Simulation summary

MoPd3 (space group R-3m) was studied in vdW-DF-cx, where its D(E) averaged from about 0.2 eV below to about 0.2 eV above EF equals 1.031 states/eV per atom and its mean Fermi speed equals 3.836 10⁵ m/s.
Within PBEsol, a substitutional manganese impurity at the boron site (Mn_B) in wurtzite BP (1 in 36) is found to have a substitution energy of 3.5 eV.
Within r2SCAN+SOC, neutral interstitial boron (B_i) in V2Pt3 (space group I4/mmm) (25-atom cell) is found to have a D(E) averaged from about 0.4 eV below to about 0.4 eV above EF of 0.743 states/eV per atom.
YMoN3(110) surface (space group P21/m) (6.0 Å film) was studied in mBEEF (remark: doubtful: it includes the strain energy of another functional's geometry), where its E_surf equals 0.8 J m-2.
Within r²SCAN, a substitutional lithium impurity at the palladium site (Li_Pd) in TiPd2 (space group I4/mmm) (1 in 18) is found to have an a of 3.249 angstrom, a c lattice constant of 8.627 angstrom, an average distance from the dopant site to its 14 nearest neighbors of 2.873 angstrom and a per-atom volume change ΔV/V0 of -0.311 %.
The neutral uranium vacancy (V_U) in U4Re7Si6 (space group Im-3m) (34-atom cell, from the pure elements) was studied in PBEsol+SOC (remark: doubtful: it includes the strain energy of another functional's geometry), where its ΔEf equals 4.2 eV.
The (001) surface of NiTi2O5 (space group Cmcm) (14.8 Å film) was studied in PBEsol, where its E_vac − E_CBM equals 4.0 eV.
Within HSE06, Sr2Pb4TeSe5 (space group C2) (remark: doubtful) is found to have an electron band mass of 0.22 m0.
The (100) surface of NbWMo2 (space group Immm) (6.3 Å film) was studied in PBEsol, where its theoretical Eg equals 0.0 eV.
A substitutional ruthenium impurity at the vanadium site (Ru_V) (site 1 of 3) in V5S8 (space group C2/m) (1 in 10) was studied in PBEsol, where its a equals 11.14 angstrom, its lattice parameter b equals 6.518 angstrom, its c lattice constant equals 7.710 angstrom, its average distance from the dopant site to its 6 nearest neighbors equals 2.356 angstrom and its per-atom volume change ΔV/V0 equals -0.692 %.
Within HSE06, a substitutional aluminum impurity at the titanium site (Al_Ti) in Ti2Ag (space group I4/mmm) (1 in 18) is found to have a D(E) averaged from about 0.4 eV below to about 0.4 eV above EF of 0.417 states/eV per atom.
MnGaSi (space group I4/mmm) was studied in SG4, where its D(E) averaged from about 0.4 eV below to about 0.4 eV above EF equals 0.641 states/eV per atom.
A substitutional tungsten impurity at the germanium site (W_Ge) in GeCu2O4 (space group Fddd) (1 in 4) was studied in PBEsol, where its M_tot per cell equals 0.002 Bohr magnetons and its maximum atom-resolved spin moment equals 0.456 Bohr magnetons.
TiNbMoCo(010) surface (space group Imm2) (6.4 Å film) was studied in HSE06 (remark: doubtful: it includes the strain energy of another functional's geometry), where its E_surf equals 2.6 J m-2.
Bi2Te2O7 (space group C2/m) was studied in PBEsol, where its mean high-frequency relative permittivity equals 5.548 and its directionally averaged long-wavelength refractive index equals 2.355.
Nb substituting for Si in CdI2-type SiS2 (space group P-3m1) (6.25% Nb) was studied in rVV10 (remark: doubtful: the cells may differ in a second way, such as a distortion that only some of them made, so their differences needn't come from the stated change), where its theoretical largest Eg near the Fermi energy equals 0.809 eV and its theoretical ε(lowest unoccupied) − ε(highest occupied) equals 0.000 eV.
Au substituting for Pt in Nb2Mn3Pt (space group R-3m) (1 in 4) was studied in r²SCAN, where its a equals 4.741 angstrom, its c lattice constant equals 12.84 angstrom, its average distance from the dopant site to its 12 nearest neighbors equals 2.692 angstrom and its per-atom volume change ΔV/V0 equals 0.508 %.
Within HSE06, a slab model of the (100) surface of CaZnAl (about 9 Å thick (on the ordered crystal's own axes), with Mg for the outermost Al) is found to have a theoretical Eg of 0.0 eV.
A substitutional selenium impurity at the sulfur site (Se_S) (site 2 of 4) in Nb2MoVS8 (space group P-6m2) (1 in 24) was studied in PBEsol+DMFT, where its largest persistent d-electron local moment in the paramagnet equals 0.565 Bohr magnetons and its max. instantaneous d moment equals 1.841 Bohr magnetons.
Within r2SCAN+D3(BJ)-ATM, TaW2MoP4 (space group P3m1) is found to have a D(E) averaged from about 0.4 eV below to about 0.4 eV above EF of 0.391 states/eV per atom.
MgTaRh2(110) surface (space group P4/mmm) (4.3 Å film) was studied in HSEsol+SOC, where its theoretical Eg equals 0.0 eV.
Cu4CdSn3Bi4 (space group P-43m) was studied in MACE-MPA-0 (machine-learned potential), where its K0 equals 53 GPa.
A substitutional cadmium impurity at the manganese site (Cd_Mn) in MoMnFeAl (space group F-43m) (1 in 8) was studied in WC, where its D(E) averaged from about 0.4 eV below to about 0.4 eV above EF equals 0.594 states/eV per atom.
A substitutional phosphorus impurity at the silicon site (P_Si) in HfSiC2 (space group P-4m2) (1 in 8) was studied in HSE06, where its substitution energy equals 1.2 eV.